With Boltzmann equation in r²SCAN, we obtain for Pd6Ag3Te (space group P2/m) (temperature: 300) (remark: without scattering by electrons; metallic, and in good metals electrons carry most of the heat; the lattice part leaves out scattering by electrons, so may be too high) a lattice thermal conductivity (κ_xx + κ_yy + κ_zz)/3 at 300 K (r2SCAN, BTE) of 1.40 W/mK, a lattice contribution to the thermal conductivity along the least conducting axis at 300 K, calculated by solving the BTE with the r²SCAN functional of 1.26 W/mK and a κ_L anisotropy (max/min) at 300 K from the r²SCAN phonon BTE of 1.18.
With Boltzmann equation in r²SCAN, we obtain for ZnSiAsP (space group Cc) (temperature: 300) a lattice thermal conductivity (κ_xx + κ_yy + κ_zz)/3 at 300 K (r2SCAN, BTE) of 23.25 W/mK, a r2SCAN phonon thermal conductivity κ_ph in the direction of poorest heat conduction at 300 K of 21.72 W/mK, a κ_L anisotropy (max/min) at 300 K from the r²SCAN phonon BTE of 1.13, a ⟨Γ/ω⟩ (phonon BTE, r2SCAN, 300 K) of 0.71 % and a ratio of coherence conductivity κ_c to total lattice thermal conductivity κ_L at 300 K (BTE with the r2SCAN functional) of 0.28 %.
With Boltzmann equation in r²SCAN+rVV10, we obtain for CuNaSe2 (space group #14) (temperature: 300) a lattice thermal conductivity (κ_xx + κ_yy + κ_zz)/3 at 300 K (r2SCAN, BTE) of 0.81 W/mK, a lattice contribution to the thermal conductivity along the least conducting axis at 300 K, calculated by solving the BTE with the r²SCAN functional of 0.49 W/mK, a κ_L anisotropy (max/min) at 300 K from the r²SCAN phonon BTE of 2.03, a ⟨Γ/ω⟩ (phonon BTE, r2SCAN, 300 K) of 6.68 % and a ratio of coherence conductivity κ_c to total lattice thermal conductivity κ_L at 300 K (BTE with the r2SCAN functional) of 22.18 %.
With Boltzmann equation in r²SCAN, we obtain for In6S7 (space group #11) (temperature: 300) a lattice thermal conductivity (κ_xx + κ_yy + κ_zz)/3 at 300 K (r2SCAN, BTE) of 0.67 W/mK, a lattice contribution to the thermal conductivity along the least conducting axis at 300 K, calculated by solving the BTE with the r²SCAN functional of 0.43 W/mK, a κ_L anisotropy (max/min) at 300 K from the r²SCAN phonon BTE of 2.37, a ⟨Γ/ω⟩ (phonon BTE, r2SCAN, 300 K) of 6.04 % and a ratio of coherence conductivity κ_c to total lattice thermal conductivity κ_L at 300 K (BTE with the r2SCAN functional) of 41.68 %.
With Boltzmann equation in r²SCAN+rVV10, we obtain for InAsSe (space group #62) (temperature: 300) a lattice thermal conductivity (κ_xx + κ_yy + κ_zz)/3 at 300 K (r2SCAN, BTE) of 4.57 W/mK, a lattice contribution to the thermal conductivity along the least conducting axis at 300 K, calculated by solving the BTE with the r²SCAN functional of 1.72 W/mK, a κ_L anisotropy (max/min) at 300 K from the r²SCAN phonon BTE of 5.64, a mode-averaged phonon linewidth normalized by frequency at 300 K in r2SCAN with van der Waals corrections of 1.0 % and a proportion of κ_lat due to interband phonon tunnelling at 300 K (r2SCAN with vdW interactions) of 1.34 %.
Calculations on HgZn3Te4 (space group I-42m) (temperature: 300) with Boltzmann equation in r²SCAN yield a lattice thermal conductivity (κ_xx + κ_yy + κ_zz)/3 at 300 K (r2SCAN, BTE) of 2.79 W/mK, a r2SCAN phonon thermal conductivity κ_ph in the direction of poorest heat conduction at 300 K of 2.64 W/mK, a κ_L anisotropy (max/min) at 300 K from the r²SCAN phonon BTE of 1.09, a ⟨Γ/ω⟩ (phonon BTE, r2SCAN, 300 K) of 1.68 % and a ratio of coherence conductivity κ_c to total lattice thermal conductivity κ_L at 300 K (BTE with the r2SCAN functional) of 3.05 %.
With Boltzmann equation in r²SCAN, we obtain for Al2GaN3 (space group #36) (temperature: 300, grain: 20) a lattice thermal conductivity (κ_xx + κ_yy + κ_zz)/3 at 300 K (r2SCAN, BTE) of 111.33 W/mK, a lattice contribution to the thermal conductivity along the least conducting axis at 300 K, calculated by solving the BTE with the r²SCAN functional of 105.68 W/mK, a κ_L anisotropy (max/min) at 300 K from the r²SCAN phonon BTE of 1.11, a ⟨Γ/ω⟩ (phonon BTE, r2SCAN, 300 K) of 0.28 %, a ratio of coherence conductivity κ_c to total lattice thermal conductivity κ_L at 300 K (BTE with the r2SCAN functional) of 0.18 % and an average lattice thermal conductivity at 300 K for a grain size of 20 nm (r2SCAN) of 11.85 W/mK.
With Boltzmann equation in r²SCAN+rVV10, we obtain for Sc2SiS (space group #141) (temperature: 300, grain: 20) (remark: without scattering by electrons; metallic, and in good metals electrons carry most of the heat; the lattice part leaves out scattering by electrons, so may be too high) a lattice thermal conductivity (κ_xx + κ_yy + κ_zz)/3 at 300 K (r2SCAN, BTE) of 29.97 W/mK, a lattice contribution to the thermal conductivity along the least conducting axis at 300 K, calculated by solving the BTE with the r²SCAN functional of 22.91 W/mK, a κ_L anisotropy (max/min) at 300 K from the r²SCAN phonon BTE of 1.46 and an orientationally averaged lattice contribution to the thermal conductivity for a crystallite size of 20 nm at 300 K (vdW-corrected r2SCAN) of 9.65 W/mK.
Calculations on SiTeS (space group Ima2) (temperature: 300) with Boltzmann equation in r²SCAN+rVV10 yield a lattice thermal conductivity (κ_xx + κ_yy + κ_zz)/3 at 300 K (r2SCAN, BTE) of 2.36 W/mK, a lowest directional κ_L at 300 K (r2SCAN+vdW) of 0.435 W/mK, a κ_L anisotropy (max/min) at 300 K from the r²SCAN phonon BTE of 14.14, a mode-averaged phonon linewidth normalized by frequency at 300 K in r2SCAN with van der Waals corrections of 2.1 % and a ratio of coherence conductivity κ_c to total lattice thermal conductivity κ_L at 300 K (BTE with the r2SCAN functional) of 2.19 %.
With Boltzmann equation in r²SCAN, we obtain for MoHgO4 (space group #13) (temperature: 300) a lattice thermal conductivity (κ_xx + κ_yy + κ_zz)/3 at 300 K (r2SCAN, BTE) of 1.89 W/mK, a r2SCAN phonon thermal conductivity κ_ph in the direction of poorest heat conduction at 300 K of 0.98 W/mK, a lattice thermal conductivity anisotropy κ_max/κ_min at 300 K (r2SCAN) of 2.92, a mean fractional phonon linewidth ⟨Γ/ω⟩ at T = 300 K from r²SCAN of 4.5 % and a ratio of coherence conductivity κ_c to total lattice thermal conductivity κ_L at 300 K (BTE with the r2SCAN functional) of 18.23 %.
Calculations on kesterite ZnCu2SiTe4 (temperature: 300) with Boltzmann equation in r²SCAN yield a lattice thermal conductivity (κ_xx + κ_yy + κ_zz)/3 at 300 K (r2SCAN, BTE) of 7.78 W/mK, a lattice contribution to the thermal conductivity along the least conducting axis at 300 K, calculated by solving the BTE with the r²SCAN functional of 7.78 W/mK, a κ_L anisotropy (max/min) at 300 K from the r²SCAN phonon BTE of 1.00, a mean fractional phonon linewidth ⟨Γ/ω⟩ at T = 300 K from r²SCAN of 1.1 % and a ratio of coherence conductivity κ_c to total lattice thermal conductivity κ_L at 300 K (BTE with the r2SCAN functional) of 1.03 %.
In experiments on CdS (P63mc), the thermal conductivity is 0.2 W/(cm K) (300 K). With Boltzmann equation in r²SCAN+rVV10, we obtain for zinc blende CdS (temperature: 300) a lattice thermal conductivity (κ_xx + κ_yy + κ_zz)/3 at 300 K (r2SCAN, BTE) of 12.69 W/mK, a lattice contribution to the thermal conductivity along the least conducting axis at 300 K, calculated by solving the BTE with the r²SCAN functional of 12.69 W/mK, a κ_L anisotropy (max/min) at 300 K from the r²SCAN phonon BTE of 1.00, a ⟨Γ/ω⟩ (phonon BTE, r2SCAN, 300 K) of 0.90 % and a ratio of coherence conductivity κ_c to total lattice thermal conductivity κ_L at 300 K (BTE with the r2SCAN functional) of 1.00 %.
Calculations on Ga4HgSb4Te (space group #8) (temperature: 300) with Boltzmann equation in r²SCAN+rVV10 yield a lattice thermal conductivity (κ_xx + κ_yy + κ_zz)/3 at 300 K (r2SCAN, BTE) of 3.16 W/mK, a lattice contribution to the thermal conductivity along the least conducting axis at 300 K, calculated by solving the BTE with the r²SCAN functional of 2.34 W/mK, a κ_L anisotropy (max/min) at 300 K from the r²SCAN phonon BTE of 1.88, a ⟨Γ/ω⟩ (phonon BTE, r2SCAN, 300 K) of 1.40 % and a ratio of coherence conductivity κ_c to total lattice thermal conductivity κ_L at 300 K (BTE with the r2SCAN functional) of 3.00 %.
With Boltzmann equation in r²SCAN+D4, we obtain for ScGeTe4 (space group Cmc21) (remark: without scattering by electrons; metallic, and in good metals electrons carry most of the heat; the lattice part leaves out scattering by electrons, so may be too high) a lattice thermal conductivity (κ_xx + κ_yy + κ_zz)/3 at 300 K (r2SCAN, BTE) of 1.58 W/mK, a lowest directional κ_L at 300 K (r2SCAN+vdW) of 0.467 W/mK and a κ_L anisotropy (max/min) at 300 K from the r²SCAN phonon BTE of 6.96.
Calculations on Ga2BaSe4 (space group #1) (temperature: 300) with Boltzmann equation in r²SCAN yield a lattice thermal conductivity (κ_xx + κ_yy + κ_zz)/3 at 300 K (r2SCAN, BTE) of 1.26 W/mK, a r2SCAN phonon thermal conductivity κ_ph in the direction of poorest heat conduction at 300 K of 0.73 W/mK, a lattice thermal conductivity anisotropy κ_max/κ_min at 300 K (r2SCAN) of 2.23, a mean fractional phonon linewidth ⟨Γ/ω⟩ at T = 300 K from r²SCAN of 1.8 % and a ratio of coherence conductivity κ_c to total lattice thermal conductivity κ_L at 300 K (BTE with the r2SCAN functional) of 8.69 %.
With Boltzmann equation in r²SCAN, we obtain for GaSr3N3 (space group #176) (temperature: 300) a lattice thermal conductivity (κ_xx + κ_yy + κ_zz)/3 at 300 K (r2SCAN, BTE) of 5.23 W/mK, a lattice contribution to the thermal conductivity along the least conducting axis at 300 K, calculated by solving the BTE with the r²SCAN functional of 4.44 W/mK, a κ_L anisotropy (max/min) at 300 K from the r²SCAN phonon BTE of 1.54, a ⟨Γ/ω⟩ (phonon BTE, r2SCAN, 300 K) of 2.22 % and a ratio of coherence conductivity κ_c to total lattice thermal conductivity κ_L at 300 K (BTE with the r2SCAN functional) of 4.15 %.